First-principles data

- orthorhombic W2MoO9 (#65), +0.75% shear strain between [100] and [010]: MACE-MPA-0 (machine-learned potential) strain energy E_s 0.598 meV atom⁻¹, shearing stress (τ) 1.776 GPa